{"formula": "ScMgIr2", "sg": "Fm-3m", "case": "(111) surface", "xc": "r2SCAN", "surface energy [J/m²]": 2.26}
{"formula": "Zr3C2Cl2", "sg": "R-3m", "xc": "r2SCAN", "energy of formation [eV per atom]": -1.54}